First-principles data

| crystal | space group | system | method | remark | result |
|---|---|---|---|---|---|
| SrAg<sub>5</sub>Ga | I-4m2 | - | hybrid DFT (HSE06) | - | mean density of states in a window of roughly ±0.2 eV centred on E<sub>F</sub> 0.284 states/eV per atom |
| BaSr<sub>2</sub>ZnSi<sub>2</sub>O<sub>8</sub> | P-3m1 | - | r²SCAN+rVV10 | - | V/N 13.0 A^3/atom |
| In<sub>2</sub>GaAlS<sub>4</sub> | I-4 | - | DFT-PBEsol | - | electron effective mass 0.34 mₑ |
| Cr<sub>4</sub>N | Cmmm | at 2.5 gigapascals | MACE-MPA-0 (machine-learned potential) | without LO-TO splitting | highest phonon wavenumber at q = 0 (without LO–TO splitting) 627 1/cm |
| rock-salt zinc oxide | - | uniaxial strain ε = -1% along [111] | PBEsol+D4 | - | strain energy 0.669 meV/atom; stress along the uniaxial loading direction (positive for tension) -2.220 GPa |
| zinc-blende gallium bismuthide | - | - | DFT-PBEsol | - | mean density of states in a window of roughly ±0.4 eV centred on E<sub>F</sub> 0.119 states/eV per atom; max. Γ phonon freq. (computed cell) 185.6 1/cm |
| InGa<sub>2</sub>Al<sub>3</sub>N<sub>6</sub> | P3m1 | - | DFT (LDA) | doubtful: it includes the strain energy of another functional's geometry | ΔE<sub>f</sub> -1.11 eV per atom |
| MgYAu<sub>4</sub> | F-43m | - | DFT (r2SCAN) | - | lowest optical phonon frequency at Γ (imaginary shown as negative) -32.24 1/cm |
| Mg3Ir2RhAl3 | P-62m | - | PET-OMAD-S (machine-learned potential) | - | ΔE<sub>f</sub> -0.54 eV per atom |
| Sn2ZrS3Se3 | P3m1 | at 1 GPa | hybrid DFT (HSE06) | - | calculated E<sub>gap</sub> 1.38 eV |
| RuCu<sub>2</sub> | P-3m1 | - | PET-MAD-S 1.6 (machine-learned potential) | - | V/N 12.4 A^3/atom |
| CsNaSe | P-6m2 | - | vdW-DF-cx | - | electron effective mass 0.25 mₑ |
| LiScAlBiO<sub>6</sub> | R3 | - | RS-DDH | - | calculated E<sub>gap</sub> 3.25 eV |
| HfAuCuZn | F-43m | - | DFT-PBEsol | without LO-TO splitting | highest phonon wavenumber at q = 0 (without LO–TO splitting) 155 1/cm |
| ordered MgSe<sub>0.5</sub>Te<sub>0.5</sub> | R-3m | -1.6% (0001) biaxial strain | DFT-PBEsol | - | strain energy 4.961 meV/atom; average in-plane stress (σ<sub>xx</sub> + σ<sub>yy</sub>)/2 (tensile > 0) -1.982 GPa |
| TiSi<sub>2</sub>C<sub>3</sub> | P3m1 | at 5 gigapascals | r²SCAN0 | - | calculated E<sub>gap</sub> 2.83 eV |
| CaSr<sub>2</sub>As<sub>2</sub> | P-3m1 | - | DFT-PBEsol | - | elastic modulus C<sub>13</sub> 27.17 GPa; elastic modulus C<sub>33</sub> 52.11 GPa; elastic modulus C<sub>44</sub> 28.34 GPa; polycrystalline Poisson's ratio ν (Hill average) 0.315; polycrystalline P-wave velocity 3.910 km s⁻¹; transverse elastic wave velocity in the polycrystal 2.034 km s⁻¹ |
| InB<sub>4</sub>P<sub>3</sub>As<sub>2</sub> | R3m | at 1.5 gigapascals | SevenNet-0 (machine-learned potential) | - | V/N 14.9 A^3/atom |
| SrMgZn2H4F4 | Cmmm | - | hybrid DFT (HSE06) | - | V/N 12.2 A^3/atom |
| ordered Ga<sub>0.4</sub>Sc<sub>0.6</sub>N | C2/m | - | hybrid DFT (HSE06) | - | average Ga-site bond length (6 nearest neighbors) 2.169 Å |
| hcp Co | P63/mmc | +4.5% shear strain between [1-100] and [0001] | DFT-PBEsol | without LO-TO splitting | highest phonon wavenumber at q = 0 (without LO–TO splitting) 274 1/cm |
| Mn2AlGe | I4mm | +2% uniaxial strain along [110] | SevenNet-l3i5 (machine-learned potential) | without LO-TO splitting | highest phonon wavenumber at q = 0 (without LO–TO splitting) 410 1/cm |
| ordered GeS<sub>1.75</sub>Te<sub>0.25</sub> | R3m | - | DFT-PBEsol | - | V/N 20.1 A^3/atom |
| Cd<sub>3</sub>Ag | Cmmm | - | MACE-MPA-0 (machine-learned potential) | - | V/N 20.6 A^3/atom |
| SnTaAsO<sub>6</sub> | P312 | - | DFT (r2SCAN) | - | V/N 11.8 A^3/atom |
| HgP<sub>2</sub> | Pna2<sub>1</sub> | - | DFT (LDA) | - | directionally averaged hole effective mass (harmonic mean) 0.411 mₑ |
| Ga2AlSb2As | Imm2 | - | evGW0@r²SCAN | - | calculated lowest direct band-gap energy E<sub>dir</sub> 1.720 eV |
| BiAlF6 | R-3 | on the lattice of BiGaF6 | DFT-PBEsol | - | lowest optical phonon frequency at Γ (imaginary shown as negative) 87.44 1/cm; average electronic part of the relative permittivity 2.392; n<sub>∞</sub> (orientational average) 1.547; birefringence n<sub>∥</sub> − n<sub>⊥</sub> relative to the optic axis 0.018 |
| TiRu | Cmmm | - | HSEsol | - | mean density of states in a window of roughly ±0.4 eV centred on E<sub>F</sub> 0.593 states/eV per atom |
| AuAlS<sub>2</sub> | P3m1 | - | DFT (LDA) | - | ΔE<sub>f</sub> -0.68 eV per atom |
| BeGePAs | I212121 | - | MGGAC | - | calculated E<sub>gap</sub> 1.50 eV |
| Cu3AuSn4Sb4 | P-43m | - | SevenNet-0 (machine-learned potential) | - | max. Γ phonon freq. (computed cell) 108.0 1/cm; enthalpy of mixing ΔH<sub>mix</sub> from the F-43m end members AuSnSb and CuSnSb 0.314 meV/atom |